DFT results

| crystal | space group | theory | bulk modulus [GPa] |
|---|---|---|---|
| Ca$_{3}$MgIr$_{3}$ | Cmcm | r²SCAN | 75 |